Calculated properties

With DFT (LDA), we obtain for Cu6STe5 (#25) (ε_biax = +1% in the (001) plane) (remark: doubtful: it includes the strain energy of another functional's geometry) an energy relative to the unstrained structure of 3.012 meV atom⁻¹.